Simulation summary

compound & symmetry & theory & shear modulus [GPa] & Young's modulus [GPa] & Poisson ratio & density [g/cm³] & hydrostatic bulk modulus [GPa] & universal anisotropy index \\
\hline
Cu2GaRu & P4/mmm, tetragonal & DFT (r2SCAN) & 67.3 & 180 & 0.33 & 9.71 & 181 & 2.7 \\